First-principles data

Crystal & Symmetry & System & Theory & Result \\
\hline
Cd3Zn3S4Se2 & No. 156 & -3% isotropic strain within the (0001) plane & PET-MAD-S 1.6 (machine-learned potential) & energy relative to the unstrained structure 14.23 meV per atom; direction-averaged in-plane stress σip (positive for tension) -3.350 GPa \\
tin selenide & - & atomically thin sheet, biaxially strained in plane by +0.75% & PET-OMat-S (machine-learned potential) & energy relative to the unstrained structure 1.194 meV per atom; mean normal membrane stress (tension positive) 0.540 N/m \\
ZnCo2S4 & No. 227 & ε_[001] = +2%, uniaxial & PBEsol & energy relative to the unstrained structure 2.267 meV per atom; axial stress under uniaxial loading (tensile positive) 2.529 GPa \\
Sn3SiGe4 & No. 8 & +0.5% isotropic strain within the (001) plane & PBE & energy relative to the unstrained structure 0.289 meV per atom; direction-averaged in-plane stress σip (positive for tension) 0.465 GPa \\
Cd2Bi2S4IBr & No. 8 & (001) biaxial strain, ε∥ = +3.6%, ε⊥ = 0 & PET-OMAD-S (machine-learned potential) & energy relative to the unstrained structure 16.52 meV per atom; direction-averaged in-plane stress σip (positive for tension) 2.591 GPa \\
Cs2SnICl5 & No. 107 & (100) biaxial strain, ε∥ = +3%, ε⊥ = 0 & PET-MAD-S 1.6 (machine-learned potential) & energy relative to the unstrained structure 4.619 meV per atom; direction-averaged in-plane stress σip (positive for tension) 0.658 GPa \\
HfZr2TiN4 & P2/m & +2.4% biaxial strain in the (001) plane & PET-OMAD-S (machine-learned potential) & energy relative to the unstrained structure 14.38 meV per atom; direction-averaged in-plane stress σip (positive for tension) 8.653 GPa \\
In3GaSe4 & No. 156 & -1% isotropic strain within the (0001) plane & PET-OMAD-S+D3(BJ) (machine-learned potential) & energy relative to the unstrained structure 1.520 meV per atom; direction-averaged in-plane stress σip (positive for tension) -0.941 GPa \\
SnGeSi14 & P-42m & +4.5% uniaxial strain along [001] & PET-OMAD-S (machine-learned potential) & energy relative to the unstrained structure 12.60 meV per atom; axial stress under uniaxial loading (tensile positive) 4.441 GPa \\
Mg4SeTe3 & No. 156 & -0.75% isotropic strain within the (0001) plane & PET-OMat-S (machine-learned potential) & energy relative to the unstrained structure 0.728 meV per atom; direction-averaged in-plane stress σip (positive for tension) -0.481 GPa \\
CoAuCu2Sn4 & No. 10 & -2% isotropic strain within the (001) plane & MACE-MPA-0 (machine-learned potential) & energy relative to the unstrained structure 5.965 meV per atom; direction-averaged in-plane stress σip (positive for tension) -2.433 GPa \\
HfWO5 & No. 6 & uniaxially strained by +2.4% along [001], zero transverse strain & PET-OMAD-S (machine-learned potential) & energy relative to the unstrained structure 4.694 meV per atom; axial stress under uniaxial loading (tensile positive) 4.429 GPa \\
Tl3NbS2Se2 & Fmm2 & -3.6% biaxial strain in the (001) plane, other dimensions held & PET-MAD-S 1.6 (machine-learned potential) & energy relative to the unstrained structure 14.16 meV per atom; direction-averaged in-plane stress σip (positive for tension) -2.257 GPa \\
2H-SiGe & - & ε_[11-20] = +2.4%, uniaxial & PET-OMAD-S (machine-learned potential) & energy relative to the unstrained structure 4.245 meV per atom; axial stress under uniaxial loading (tensile positive) 2.667 GPa \\
Mg3CTe & No. 221 & (001) biaxial strain, ε∥ = +1.6%, ε⊥ = 0 & PBEsol & energy relative to the unstrained structure 4.668 meV per atom; direction-averaged in-plane stress σip (positive for tension) 2.554 GPa \\
beta-silicon nitride & - & (0001) biaxial strain, ε∥ = +2.4%, ε⊥ = 0 & PBEsol & energy relative to the unstrained structure 21.56 meV per atom; direction-averaged in-plane stress σip (positive for tension) 13.15 GPa \\
GeSi2N4 & No. 11 & -2.4% isotropic strain within the (001) plane & GFN1-xTB (tight binding) & energy relative to the unstrained structure 13.28 meV per atom; direction-averaged in-plane stress σip (positive for tension) -7.640 GPa \\
NaLiS2 & No. 156 & +0.5% isotropic strain within the (0001) plane & PBEsol & energy relative to the unstrained structure 0.185 meV per atom; direction-averaged in-plane stress σip (positive for tension) 0.419 GPa \\
BaPb3 & No. 166 & -1.5% isotropic strain within the (0001) plane & PET-OMAD-S (machine-learned potential) & energy relative to the unstrained structure 2.592 meV per atom; direction-averaged in-plane stress σip (positive for tension) -0.896 GPa \\
phenacite-type germanium nitride & - & -1.2% isotropic strain within the (0001) plane & PET-OMAD-S (machine-learned potential) & energy relative to the unstrained structure 4.517 meV per atom; direction-averaged in-plane stress σip (positive for tension) -4.919 GPa \\
GeSi3O8 & No. 5 & -1% isotropic strain within the (001) plane & MACE-MPA-0+D3(BJ) (machine-learned potential) & energy relative to the unstrained structure 0.579 meV per atom; direction-averaged in-plane stress σip (positive for tension) -0.672 GPa \\
zinc-blende ZnS & F-43m & -1% uniaxial strain along [111] & PET-MAD-S 1.6 (machine-learned potential) & energy relative to the unstrained structure 0.739 meV per atom; axial stress under uniaxial loading (tensile positive) -1.191 GPa \\
CoNiCu & No. 107 & ε_[110] = -0.5%, uniaxial & PET-OMat-S (machine-learned potential) & energy relative to the unstrained structure 0.099 meV per atom; axial stress under uniaxial loading (tensile positive) -0.582 GPa \\
Li2HfWO6 & No. 5 & ε_[001] = +1.6%, uniaxial & CHGNet 0.3.0 (machine-learned potential) & energy relative to the unstrained structure 0.751 meV per atom; axial stress under uniaxial loading (tensile positive) 1.147 GPa \\